Computed values

At the DFT (r2SCAN) level, SrGaBS4 (P4/nbm) shows a static dielectric constant of 7.7.